Computed values

TiRu3Al6 in Amm2, +1% biaxial strain in the (010) plane | r2SCAN meta-GGA | volume 14.3 Å³ per atom